formula, symmetry, functional, result
tetragonal CaYPd5As2, P4/mmm, r²SCAN, unscreened Drude plasma energy 3.36 eV; minimum unscreened plasma energy over polarizations 2.83 eV; lowest plasmon energy ħω_pl 11.61 eV; LSPR quality factor −ε′/ε″ (λ = 633 nm) 0.30; solar absorptivity of the opaque material 41 %; T_lum (film thickness 10 nm) 28 %
tetragonal Hf2ZrRu, P4/mmm, r²SCAN, unscreened Drude plasma energy 4.72 eV; minimum unscreened plasma energy over polarizations 3.97 eV; lowest plasmon energy ħω_pl 13.35 eV; solar absorptivity of the opaque material 42 %; T_lum (film thickness 10 nm) 23 %; spectral width of the hyperbolic regime 0.00 eV
rhombohedral CaNbN2, R-3m, r²SCAN, unscreened Drude plasma energy 4.93 eV; minimum unscreened plasma energy over polarizations 3.65 eV; lowest plasmon energy ħω_pl 13.91 eV; interband threshold energy E_ib 0.52 eV; solar absorptivity of the opaque material 56 %; T_lum (film thickness 10 nm) 58 %
hexagonal HfVB4, P6/mmm, r²SCAN, unscreened Drude plasma energy 5.80 eV; minimum unscreened plasma energy over polarizations 5.07 eV; lowest plasmon energy ħω_pl 23.41 eV; LSPR quality factor −ε′/ε″ (λ = 633 nm) 0.28; solar absorptivity of the opaque material 41 %; T_lum (film thickness 10 nm) 30 %
SrPd2As, Pnma, r²SCAN, unscreened Drude plasma energy 2.40 eV; minimum unscreened plasma energy over polarizations 1.45 eV; lowest plasmon energy ħω_pl 11.90 eV; solar absorptivity of the opaque material 55 %; T_lum (film thickness 10 nm) 32 %; spectral width of the hyperbolic regime 0.00 eV
MgInAs, R-3m, r2SCAN+rVV10, unscreened Drude plasma energy 2.46 eV; minimum unscreened plasma energy over polarizations 2.14 eV; lowest plasmon energy ħω_pl 0.63 eV; interband threshold energy E_ib 1.07 eV; optical transparency window width ΔE above the plasmon 0.44 eV; solar absorptivity of the opaque material 53 %
cubic TiRhZnIn, F-43m, r²SCAN, "unscreened Drude plasma energy 1.42 eV; lowest plasmon energy ħω_pl 13.35 eV; interband threshold energy E_ib 0.91 eV; solar absorptivity of the opaque material 44 %; T_lum (film thickness 10 nm) 26 %; mean ε2 over 800–2500 nm (interband only, no Drude term) 27"
MgAgAl3, P-1, r²SCAN, unscreened Drude plasma energy 6.62 eV; minimum unscreened plasma energy over polarizations 5.58 eV; lowest plasmon energy ħω_pl 13.92 eV; LSPR quality factor −ε′/ε″ (λ = 633 nm) 1.0; solar absorptivity of the opaque material 19 %; T_lum (film thickness 10 nm) 12 %
In3Sn3Se8, R-3m, r2SCAN+rVV10, unscreened Drude plasma energy 2.30 eV; minimum unscreened plasma energy over polarizations 2.06 eV; lowest plasmon energy ħω_pl 0.82 eV; optical transparency window width ΔE above the plasmon 0.00 eV; solar absorptivity of the opaque material 68 %; T_lum (film thickness 10 nm) 49 %
orthorhombic Sr2Ca2Mg3, Cmmm, r²SCAN, unscreened Drude plasma energy 4.31 eV; minimum unscreened plasma energy over polarizations 4.17 eV; lowest plasmon energy ħω_pl 8.71 eV; LSPR quality factor −ε′/ε″ (λ = 633 nm) 0.67; solar absorptivity of the opaque material 32 %; T_lum (film thickness 10 nm) 46 %
tetragonal EuZn2Si2, I4/mmm, r²SCAN, unscreened Drude plasma energy 3.64 eV; minimum unscreened plasma energy over polarizations 3.11 eV; lowest plasmon energy ħω_pl 14.72 eV; solar absorptivity of the opaque material 48 %; T_lum (film thickness 10 nm) 20 %; spectral width of the hyperbolic regime 0.00 eV
tetragonal Sr2PdAgN, P4/mmm, r²SCAN, unscreened Drude plasma energy 3.00 eV; minimum unscreened plasma energy over polarizations 2.38 eV; lowest plasmon energy ħω_pl 9.64 eV; solar absorptivity of the opaque material 54 %; T_lum (film thickness 10 nm) 38 %; spectral width of the hyperbolic regime 0.28 eV
Sr2Mg3In4Al, P-4m2, r²SCAN, unscreened Drude plasma energy 4.45 eV; minimum unscreened plasma energy over polarizations 2.29 eV; lowest plasmon energy ħω_pl 11.01 eV; solar absorptivity of the opaque material 39 %; T_lum (film thickness 10 nm) 17 %; spectral width of the hyperbolic regime 0.00 eV
tetragonal YTaFe2, P4/mmm, r²SCAN, unscreened Drude plasma energy 3.97 eV; minimum unscreened plasma energy over polarizations 2.99 eV; lowest plasmon energy ħω_pl 13.95 eV; solar absorptivity of the opaque material 45 %; T_lum (film thickness 10 nm) 26 %; spectral width of the hyperbolic regime 0.00 eV
δ-Ni5Ga3, -, r²SCAN, unscreened Drude plasma energy 4.06 eV; minimum unscreened plasma energy over polarizations 3.67 eV; lowest plasmon energy ħω_pl 17.60 eV; LSPR quality factor −ε′/ε″ (λ = 633 nm) 0.55; solar absorptivity of the opaque material 38 %; T_lum (film thickness 10 nm) 30 %
V2W4Mo3, P-3m1, r²SCAN, unscreened Drude plasma energy 6.60 eV; minimum unscreened plasma energy over polarizations 6.39 eV; lowest plasmon energy ħω_pl 15.72 eV; LSPR quality factor −ε′/ε″ (λ = 633 nm) 0.05; solar absorptivity of the opaque material 36 %; T_lum (film thickness 10 nm) 17 %